r2SCAN+rVV10 run on C8H12O2 (P2_1) finished: effective mass of electrons = 22.00 m₀
r2SCAN+rVV10 run on DyHoGeCl2 (P3m1) finished: effective mass of electrons = 0.28 m₀
DFT-r2SCAN run on CuMo3O10·H2O (Pnma) finished: effective mass of electrons = 6.30 m₀
r2SCAN+rVV10 run on Rb2LiPBr6 (Fm-3m) finished: effective mass of electrons = 0.48 m₀
r2SCAN+rVV10 run on NaSr2LaSe4 (P2/m) finished: effective mass of electrons = 0.50 m₀
r2SCAN+rVV10 run on C17H11NO4 (P-1) finished: effective mass of electrons = 22.00 m₀
r2SCAN+rVV10 run on C22H18O8Zn (C2) finished: effective mass of electrons = 4.10 m₀
DFT-r2SCAN run on LiMo2O5(AsO4) (Pmmn) finished: effective mass of electrons = 2.10 m₀
r2SCAN+rVV10 run on RbCaI3 (Cmcm) finished: effective mass of electrons = 0.67 m₀
r2SCAN+rVV10 run on C19H15OP (P-1) finished: effective mass of electrons = 10.00 m₀
DFT-r2SCAN run on Ce2AcUS8 (Pmmm) finished: effective mass of electrons = 14.00 m₀
DFT-r2SCAN run on LiCu2AsSe4 (I-42m) finished: effective mass of electrons = 0.31 m₀
r2SCAN+U run on Ca3Mo2Si4O14 (C2/c) finished: effective mass of electrons = 0.53 m₀
DFT-r2SCAN run on K2B2S7 (C2/c) finished: effective mass of electrons = 0.99 m₀
r2SCAN+rVV10 run on ZnBeTe2 (Pmn2_1) finished: effective mass of electrons = 0.39 m₀
r2SCAN+rVV10 run on ordered TlIn0.5Ga0.5I2 (P2/m) finished: effective mass of electrons = 0.31 m₀